[the study of a defect (r²SCAN+rVV10, against HSE06's band edges)] Cu2InGaTe2Se2 [C2], interstitial Cd: defect formation energy E_f (E_F at midgap, most favorable chemical potentials) = 2.28 eV, ΔE_f of the interstitial (E_F at mid-gap, μ of the pure element) = 1.62 eV
[r²SCAN+D4] ordered Sb₂Te₁.₅Se₁.₅ [Cm, No. 8]: net magnetization = 0.0 μB/atom
[r²SCAN+rVV10] Cu4ZrTe4 [I-42m], (001) surface: surface energy σ = 0.6 J m-2
[the study of adsorption in HSE06+D4 (starting from r²SCAN+D4's structures)] Bi₄CdTe₇ [P-3m1, No. 164], (0001) surface plane: CO adsorption energy (HSE06+D4) = -0.24 eV
[r2SCAN] Fe₅Ga [Cmmm, No. 65], sulfur interstitial defect: binding energy of an extra sulfur atom to the host lattice = -1.89 eV, ΔV_rel(S_i) = 17.3 Å3, Δμ_tot of the cell upon incorporation of a single S atom = -1.7 Bohr magnetons
[HSE06] Sr₅Ti₂N₆ [P-1, No. 2]: calculated E_gap = 2.4 eV
[r2SCAN] Zr₄Cd₂O [C2/m, No. 12]: net magnetization = 0.0 μB/atom
[r2SCAN] NaIn₇Nb₈F₄₈ [R-3, No. 148]: density = 3.40 g/cc, signed distance to the hull of all other phases (positive above) = 23 meV atom⁻¹, cohesion energy = 4.77 eV/atom
[r2SCAN] NaRh₆B₄ [P6/mmm, No. 191], (10-10) surface plane: r²SCAN adsorption energy E_ads of molecularly adsorbed CH₄ = -0.29 eV
[HSE06] RbCuO₂ [Cmcm, No. 63]: calculated minimum direct band gap = 3.42 eV, calculated band gap in the presence of spin-orbit coupling = 3.02 eV
[r2SCAN] Sr8Ga8O19 [Cm], (010) surface (remark: perhaps lowered by a distortion): surface energy σ = 1.3 J m-2
[r2SCAN] V₆CoRh [Pm-3, No. 200], (211) surface plane: workfunction = 4.0 eV